DFT results

r2SCAN meta-GGA predicts that orthorhombic Ca2SrAsN (Pnma, No. 62) has a mean atomic volume of 23.0 Å3/atom.
an independent-particle absorption spectrum (r2SCAN+rVV10, shifted to HSE06's gap) gives rhombohedral Lu2LiRbS4 (R-3m, No. 166) (gap: HSE06, wavelength: 589, thickness: 500) an Abbe number (ν_d) of 17.4.
HSE06 hybrid DFT gives CaBeCO2F4 (C2) a calculated energy gap of 8.59 eV.
r2SCAN meta-GGA gives hexagonal VScB4 (P6/mmm, No. 191) a shear modulus of elasticity of 245.5 GPa and a modulus of elasticity of 549 GPa.
r2SCAN meta-GGA predicts that orthorhombic AuLa2NaO4 (C222, No. 21) has a mean atomic volume of 17.4 Å3/atom.
GGA-PBE predicts that Gd3CSe2F (P63/mmc) has a ρ of 7.64 g/cm3, an energy above the lowest-energy combination of other phases of 89 meV per atom and an atomisation energy per atom of 5.44 eV per atom.
r2SCAN+D4 gives triclinic S2O3Cl3 (P-1, No. 2) a net spin moment of 0.00 μB/atom.
r2SCAN meta-GGA predicts that tetragonal RuNiUSi2 (P4/nmm, No. 129) has a site magnetic moment (max.) of 2.21 μ_B, a spontaneous magnetization of 0.00 T, an absolute spin polarisation at the Fermi level of 0.0 % and an energy advantage of parallel spin alignment over the best alternative arrangement of -37.6 meV per magnetic atom.
r2SCAN+U predicts that Mn2As2O7 (C2/m) has a calculated E_g^dir of 2.40 eV.
GGA-PBE gives LiCaN (Pnma) a calculated energy gap of 1.41 eV.
HSE06 hybrid DFT predicts that orthorhombic Ti2O7S (F222, No. 22) has a calculated energy gap of 5.18 eV.
GGA-PBE gives rhombohedral ZnK4P2 (R-3m, No. 166) a ΔH_f of -0.42 eV per atom.